| compound | space group | system | method | result |
|---|---|---|---|---|
| ClCsF₆(112̄0) surface | R3̄ | t_film = 15.8 Å | PBEsol | IP 7.98 eV |
| Ag₄AlSc₅ | P4/mmm | - | r²SCAN | average volume per atom 19.8 Å3/atom |
| Ga₂MgSSeTe₂ | P1 | - | MACE-MPA-0 (machine-learned potential) | average volume per atom 29.1 Å3/atom |
| Mg₆S₅Se | Pm | - | HSE06 | computed E_gap 4.10 eV |
| InPd₂Zr₃ | P4/mmm | - | r²SCAN | E_f -0.54 eV per atom |
| Ga₄O₈Si(001) surface | C2/m | t_film = 22.6 Å | HISS | computed Eg^dir 3.931 eV |
| AsGa₃N₂ | P3m1 | Si on the Ga site (Si_Ga) (site 3 of 6), 1 in every 18 substituted | HSE06 | near-Fermi-level density of states (DOS, window half-width ≈ 0.4 eV) 0.106 states/eV per atom |
| Cu₃Si₂ | R3̄m | neutral vacant Cu site (Va_Cu) (next to 6 Cu and 6 Si), 35-site supercell | r²SCAN | mean radial shift ⟨Δr⟩ of the defect's first neighbours (negative if inward) -0.049 Å; greatest distance moved by any host atom 0.083 Å |
| Ba3LaO4 | I4/mmm | (100) surface, 10.7 Å film | r2SCAN+D4 | surface energy per unit area 0.45 J/m^2 |
| Mg2Ga2S5 | P-3m1 | - | HISS | computed E_gap 2.96 eV |
| InGa7P8 | Amm2 | neutral Ga vacancy (site 4 of 4), 32-atom cell | HSE06 | computed widest gap in the density of states around EF 1.547 eV; computed HOMO-LUMO gap 0.000 eV |
| orthorhombic NiGe | Pnma | (110) surface, 8.7 Å film | optB86b-vdW | near-Fermi-level density of states (DOS, window half-width ≈ 0.2 eV) 0.456 states/eV per atom |